When Y-doped wurtzite GaN with Y on 8.33% of cation sites ((0001) film at +1% biaxial strain, one quasi-random Ga44Y4N48 cell, single domain) is calculated with r²SCAN+rVV10 (remark: not checked against measurements), the e33 piezoelectric coefficient is 1.28 C/m2, the e31 piezoelectric coefficient is -0.43 C/m2, the e15 piezoelectric coefficient is -0.26 C/m2 and the effective piezoelectric stress coefficient e31,f of a clamped film is -0.85 C/m2.
When the gas-phase dissociative electron attachment e⁻ + MoO2Et → MoO2 + C2H5⁻ is calculated with CCSD(T)//ωB97X-D3(BJ) (remark: not checked against measurements; some of this molecule's thresholds have a large triples correction), the thermochemical reaction threshold ΔE(0 K) is 3.38 eV.
We ran r²SCAN-D4//ωB97X-D3(BJ) on the gas-phase ion-pair formation e⁻ + n-C6H14 → nBu⁺ (rearranged) + C2H5⁻ + e⁻ (parent molecule: hexane) (remark: not checked against measurements) and found that its thermochemical reaction threshold ΔE(0 K) is 10.85 eV.
When CHCHCHCC(ads) → CHCHCH(ads) + C2(ads) on CoSi2(111) with Si termination is calculated with r²SCAN+rVV10//rev-vdW-DF2 (remark: not checked against measurements), the ΔrE for separately adsorbed species is 0.48 eV.